DFT results

Compound & Functional & Remark & BDE(0 K) [eV] \\
\hline
the gas-phase dissociation MoCl(CO) → Mo(CO) + Cl & PBE0-D3(BJ)//ωB97X-D3(BJ) & not checked against measurements & 4.75 \\